DFT results

[PBEsol] Cu (#225), Au impurity on the (100) surface, surface: vicinal (9 -1 1) (no reconstruction), step-edge direction: [011], terrace width: 11.4 Å, coverage: 1 Au per 7.6 Å of step, Au site: terrace adatom (remark: converged only to about 0.04 eV): WF shift vs. the pristine surface = -0.02 eV
[PBEsol] Ir (Fm-3m), adsorbed atomic C on the (111) surface, unreconstructed, with the B step (close-packed, with a triangular microfacet), on the vicinal (332) surface with terraces 12.5 Å wide, one C per 8.1 Å of step, with C in the terrace's middle, in an hcp hollow, bonded to 3 Ir of the terrace (remark: converged only to about 0.04 eV): WF shift vs. the pristine surface = 0.00 eV
[PBEsol] Al (#225), atomic O adsorbate on the (111)-oriented surface, surface: vicinal (332) (unreconstructed), step: B (close-packed, triangular microfacet), terrace width: 13.1 Å, coverage: 1 O/8.5 Å of step, site: mid-terrace fcc hollow, coordination: 3 Al_terrace (remark: converged only to about 0.04 eV): WF shift vs. the pristine surface = 0.00 eV
[PBEsol] W (#229), Ag impurity on the (110) surface, unreconstructed vicinal (5 4 -1) surface, steps along [1-11], terrace width 11.6 Å, one Ag per 8.2 Å of step length, Ag substituting for a surface-layer W atom in the middle of the terrace (remark: converged only to about 0.04 eV): WF shift vs. the pristine surface = 0.02 eV